First-principles data

formula & space group & case & theory & remark & result \\
\hline
Ni1 Si1 & Pnma, no. 62 & migration of the H interstitial & r²SCAN & not checked against measurements & migration barrier for diffusion along [010] (without zero-point energy) 0.28 eV; migration barrier for diffusion along [010] (with zero-point energy) 0.29 eV \\
TiSi & Pnma & C migration by the interstitial mechanism & RPBE on rescaled r2SCAN geometries & not checked against measurements; reaching this path from the most stable site may cost more & migration barrier for diffusion along [010] (without zero-point energy) 1.42 eV; migration barrier for diffusion along [010] (with zero-point energy from r2SCAN) 1.41 eV \\